DFT results

formula	symmetry	case	functional	density of states within about 0.2 eV of the Fermi energy [states/eV per atom]
Ti5Al2C3	R-3m	+2% biaxial strain in the (0001) plane	r2SCAN	0.276